SiO2 (amorphous), reaction Si-O + HBr → Si-Br + H-O of one molecule with one Si-O bond, minimum over the sampled bonds of this type by PBE0-D3(BJ) on r²SCAN+rVV10 geometries (remark: barely checked against measurements; a learned potential made the glass; probably about 0.2 eV too low, to judge by coupled cluster on molecules) => transition-state energy (relative to the free gas and the empty glass) 0.54 eV
NH2/NH-terminated amorphous Si3N4 (4.3 NH2/nm², 4.3 NH/nm²), reaction [C5H7O2]* + WF6 → F* + [C5H7O2]WF5 at a full inhibitor layer of acetylacetone (enol) (bound by Hacac + NH2* → C5H7O2* + NH3; 3.4 per nm²), less one molecule per cell,, in-plane cell area 1.16 nm² by optB88-vdW//r²SCAN+rVV10 (remark: not checked against measurements; from a constrained structure, not a true saddle; its edge-sharing tetrahedra may be unusually reactive; one patch of a glass that a learned potential made; the slab has a lower form) => transition-state energy (relative to the separated reactants) 1.97 eV, activation barrier (from the adsorbed state) 2.57 eV
bare molybdenum(110), reaction Si(OH)(OtBu)3 → Si(OtBu)3* + OH* (Si(OH)(OtBu)3 = tris(tert-butoxy)(hydroxy)silane), in-plane cell area 1.12 nm² by rev-vdW-DF2//r²SCAN+rVV10 (remark: r2SCAN+rVV10 missed its lab check on barriers; crowded by its periodic images) => transition-state energy (relative to the separated reactants) -1.58 eV
bare ruthenium(0001), reaction HfCl4 → HfCl3* + Cl* at a full inhibitor layer of hexanethiol (bound by HexSH → C6H13S* + ½ H2; 5.7 per nm²), less one molecule per cell,, in-plane cell area 1.57 nm² by rev-vdW-DF2//r²SCAN+rVV10 (remark: not checked against measurements; the inhibitors move aside, over an unknown barrier; the top may be a constrained point on the way into the layer) => transition-state energy (relative to the separated reactants) 0.76 eV, shift of the transition-state energy by the inhibitor (inhibited less uninhibited surface, each at its best site) 3.08 eV
bare tungsten(110), reaction MoO2Cl2 → MoOCl2* + O* at a full inhibitor layer of butanethiol (bound by BuSH → C4H9* + S* + ½ H2; 2.7 per nm²), in-plane cell area 1.48 nm² by optB88-vdW//r²SCAN+rVV10 (remark: not checked against measurements; from a constrained structure, not a true saddle; the inhibitors move aside, over an unknown barrier) => transition-state energy (relative to the separated reactants) -3.01 eV, shift of the transition-state energy by the inhibitor (inhibited less uninhibited surface, each at its best site) 1.27 eV
bare copper(111), reaction HfCp(NMe2)3 → C11H22HfN3* + H* (by C-H scission; HfCp(NMe2)3 = (cyclopentadienyl)tris(dimethylamido)hafnium) at a full inhibitor layer of methanethiol (bound by MeSH → CH3S* + ½ H2; 6.1 per nm²), less one molecule per cell,, in-plane cell area 1.48 nm² by rev-vdW-DF2//r²SCAN+rVV10 (remark: not checked against measurements; an unconfirmed saddle; the inhibitors move aside, over an unknown barrier) => transition-state energy (relative to the separated reactants) 0.25 eV, activation barrier (from the adsorbed state) 1.02 eV, shift of the transition-state energy by the inhibitor (inhibited less uninhibited surface, each at its best site) 0.60 eV
amorphous HfO2 with 6.7 OH/nm², reaction HfCl4 → HfCl3* + Cl* at a full inhibitor layer of (dimethylamino)trimethylsilane (bound by SiMe3(NMe2) + H* → SiC3H9* + C2H7N; 2.5 per nm²), less one molecule per cell,, in-plane cell area 1.19 nm² by HSE06-D3(BJ)//r²SCAN+rVV10 (remark: not checked against measurements; an unconfirmed saddle; one patch of a glass that a learned potential made) => transition-state energy (relative to the separated reactants) -1.78 eV, activation barrier (from the adsorbed state) 0.93 eV, shift of the transition-state energy by the inhibitor (inhibited less uninhibited surface, each at its best site) 0.58 eV
bare TiN(100), reaction Ru(tmm)(CO)3 → Ru(tmm)(CO)2* + CO* (Ru(tmm)(CO)3 = tricarbonyl(trimethylenemethane)ruthenium) at a full inhibitor layer of pyridine (bound by pyridine → C5H4N* + ½ H2; 4.5 per nm²), less one molecule per cell,, 1.78 nm² cell by optB88-vdW//r²SCAN+rVV10 (remark: not checked against measurements) => transition-state energy (relative to the separated reactants) 1.21 eV, activation barrier (from the adsorbed state) 1.81 eV, shift of the transition-state energy by the inhibitor (inhibited less uninhibited surface, each at its best site) 1.78 eV, reaction energy (from the separated reactants to the adsorbed products) 0.17 eV